First-principles data

formula, space group, method, remark, result
Nb₃Si₂ (111) on top of Sb₂Te₂Se (0001), -, r2SCAN+rVV10, -, minimum interfacial distance 2.64 Å; potential step due to the interface dipole -0.240 eV
Zr (0001) on top of MgAl₂O₄ (111), -, r2SCAN+rVV10, this method failed a lab check: work of separation, ideal work of separation (W_sep) 2.75 J/m2
"K₂Te (111)/CuInS₂ (103) heterojunction, lattice match 2", -, r2SCAN+rVV10 with HSE06 band edges, -, valence-band edge of K₂Te above that of CuInS₂ 0.381 eV; conduction-band edge of K₂Te above that of CuInS₂ 1.97 eV
F-43m BP(110) on P3121 Se(10-10), -, r2SCAN+rVV10 with HSE06 band edges, -, valence-band edge of BP above that of Se -0.544 eV; conduction-band edge of BP above that of Se -0.169 eV
Sn (100) deposited on HfN (001), -, r2SCAN+rVV10, -, "separation work 1.91 J/m2; effective work of adhesion min(W_sep, 2γ_metal) 1.19 J/m2; contact angle (CA) 0 °; interlayer distance at the interface 2.64 Å"
Pnma MoO3(100) on P31c Si3N4(10-10), -, r2SCAN+rVV10 with HSE06 band edges, -, valence-band edge of MoO₃ above that of Si₃N₄ -1.96 eV; conduction-band edge of MoO₃ above that of Si₃N₄ -4.90 eV
Zr₂Ni (211) on top of MgO (100), -, r2SCAN+rVV10, this method failed a lab check: work of separation, ideal work of separation (W_sep) 1.27 J/m2
"Ti (101̄1) on top of Lu₂Si₂O₇ (010), lattice match 4", -, r2SCAN+rVV10, -, minimum interfacial distance 2.01 Å; potential step due to the interface dipole 2.40 eV
CoGe (001) on top of InGaSb₂ (112) [zincblende (110)], -, r2SCAN+rVV10, this method failed a lab check: work of separation, ideal work of separation (W_sep) 2.11 J/m2
monolayer MoSe2 on Os(0001), -, r2SCAN+rVV10, -, energy per unit area to separate the interface into unrelaxed slabs 1.37 J/m2; equilibrium interlayer distance d_eq 2.46 Å; work function Φ of the contact 5.46 eV; E_vac(with sheet) − E_vac(without sheet) -0.858 eV
orthorhombic perovskite strontium hafnate, "Pnma, No. 62", r²SCAN, -, magnetic moment per atom 0.00 μB/atom
GaN covered by a-B₂Si₂O₇, -, dielectric-dependent PBE0, a learned potential made the glass, computed insulator band gap 10.4 eV
Fm-3m Cu(110) on I-42d AgGaTe2(110), -, r2SCAN+rVV10 with HSE06 band edges, this method failed a lab check: a barrier's change between two metals on one substrate, n-type Schottky barrier height 0.413 eV; p-type Schottky barrier height 0.645 eV
P63/mmc Mg(0001) on I4/mmm Ca4Bi2O(001), -, r2SCAN+rVV10, -, minimum interfacial distance 3.07 Å; potential step due to the interface dipole 0.852 eV
"Mo₃Ga (110) on a cubic HfO₂ (110) substrate, lattice match 2", -, r2SCAN+rVV10 with HSE06 band edges, this method failed a lab check: a barrier's change between two metals on one substrate, n-type Schottky barrier height 1.60 eV; p-type Schottky barrier height 3.83 eV
Sb (0001) on top of TaON (100), -, r2SCAN+rVV10, this method failed a lab check: work of separation, ideal work of separation (W_sep) 0.373 J/m2